Calculated properties

formula & symmetry & case & expt. & method & result \\
\hline
ordered Hf$_{0.25}$Zr$_{0.25}$Ti$_{0.5}$SSe & C2/m, monoclinic & under 1 GPa pressure & - & r2SCAN+D3(BJ) & volume 21.6 Å³ per atom \\
ordered In$_{0.5}$Ga$_{0.5}$P & P3m1, trigonal & - & - & DFT (PBEsol) & hole mass (harmonic mean over directions) 0.188 m_e \\
LiMnO$_{4}$ & Cmcm, orthorhombic & - & - & r2SCANh & calculated band gap 2.48 eV \\
La$_{6}$BiSe$_{8}$ & Fm-3m, cubic & - & - & PET-OMat-S (machine-learned potential) & lowest optical phonon at the zone centre (negative if imaginary) 19.64 cm⁻¹ \\
Ta$_{3}$Co$_{7}$FeAl & P3m1, trigonal & - & - & DFT (PBEsol) & net magnetic moment 0.22 μB per atom \\
Cu$_{6}$SnMoS$_{8}$ & F-43m, cubic & - & - & GLLB-SC & hole mass (harmonic mean over directions) 0.563 m_e \\
ordered Cu$_{3}$Sn$_{0.5}$Ge$_{0.5}$ & P4/mmm, tetragonal & - & - & DFT (r2SCAN) & formation energy 0.06 eV per atom \\
ordered Sn$_{0.5}$Si$_{6.5}$Pb & P-42m, tetragonal & -2.4% equibiaxial strain in (001) & - & DFT (r2SCAN) & volume 22.2 Å³ per atom \\
V$_{4}$Mo$_{3}$Ni & P4/mmm, tetragonal & - & - & PET-OMat-S (machine-learned potential) & elastic constant C44 33.34 GPa; Poisson's ratio (Hill average) 0.386; longitudinal speed of sound in a polycrystal 5.792 km/s; transverse speed of sound in a polycrystal 2.499 km/s; elastic Debye temperature 349.1 K \\
BaSc2Te4O12 & P-1 & -1.2% uniaxial strain along [100] & - & sX-LDA & calculated band gap 4.43 eV \\
SrCoNi$_{4}$ & P-6m2, hexagonal & - & - & PET-OMat-S (machine-learned potential) & bulk modulus 108 GPa \\
Ti3Mo5 & P4/mmm & - & - & PET-MAD-S 1.6 (machine-learned potential) & bulk modulus 158 GPa \\
Mn$_{2}$TiS$_{4}$ & Cm, monoclinic & +0.8% equibiaxial strain in (001) & - & DFT (PBEsol) & volume 14.3 Å³ per atom \\
ZrTiWTe$_{6}$ & P-31c, trigonal & - & - & r2SCAN+rVV10 & density 7.253 g/cm³; mean distance to the nearest neighbour 2.778 Å; lattice constant a 6.511 Å; lattice constant c 13.58 Å \\
LaZnGa & Imma, orthorhombic & - & - & HISS+SOC & calculated band gap 0.00 eV \\
VSn & P6/mmm & +2% biaxial strain in the (10-10) plane & - & DFT (r2SCAN) & density of states within about 0.2 eV of the Fermi level 0.789 states/eV per atom; energy relative to the unstrained cell 11.16 meV/atom; mean in-plane stress, positive in tension 4.429 GPa \\
CsPbBr$_{3}$ & I4/mcm, tetragonal & - & CsPbBr3 (orthorhombic, Pnma): density = 4.86 g/cm³ & hybrid DFT (HSE06) & density 4.666 g/cm³; mean distance to the nearest neighbour 3.157 Å; lattice constant a 8.270 Å; lattice constant c 12.07 Å; shortest distance from Pb to another atom 3.008 Å \\
Al$_{2}$In$_{2}$NPAs$_{2}$ & Pmm2, orthorhombic & - & - & DFT (r2SCAN) & density of states within about 0.4 eV of the Fermi level 0.046 states/eV per atom \\
AlInPSb & Pm & on the lattice of AlGaPSb & - & DFT (r2SCAN) & calculated smallest direct gap 0.548 eV \\
MnRe7B8 & Cm & on the lattice of MnFe7B8 & - & DFT (r2SCAN) & calculated band gap 0.00 eV \\
Ca$_{2}$LaPt$_{2}$PdGa$_{3}$ & Amm2, orthorhombic & under 3 GPa pressure & - & HSE12 & calculated band gap 0.00 eV \\
PbMg$_{2}$S$_{3}$ & P3m1, trigonal & - & - & MACE-MPA-0 (machine-learned potential) & elastic constant C11 55.52 GPa; elastic constant C12 39.26 GPa; elastic constant C13 28.84 GPa; elastic constant C33 84.47 GPa; elastic constant C44 -7.62 GPa \\
ordered PbS$_{0.25}$Se$_{0.5}$Te$_{0.25}$ & Fmmm, orthorhombic & - & - & GFN1-xTB (tight binding) & energy relative to the I-4m2 order -13.18 meV/atom \\
Ni$_{5}$ZnAl$_{2}$ & Cmmm, orthorhombic & - & - & hybrid DFT (HSE06) & density of states within about 0.2 eV of the Fermi level 0.165 states/eV per atom \\